First-principles data

Task: estimate the r²SCAN+rVV10 result for CrTi₃Se₆S₂ (space group C2/m) (element: Mg).
Answer: calculated bandgap of the Mg-filled structure 0.00 eV

Q: What does r²SCAN+rVV10 give for MnTi₃Se₆S₂ (space group C2/m) (element: Mg)?
A: The calculated bandgap of the Mg-filled structure is 0.00 eV.